Calculated properties

ZrNbSi2 (Pmmm, no. 47), at p = 2.5 GPa by PBE (remark: without LO-TO splitting) => highest phonon wavenumber at q = 0 (without LO–TO splitting) 391 cm^-1
TaNbC2 (P-6m2), +2% uniaxial strain along [11-20] by PBE => volume per atom 13.2 Å³/atom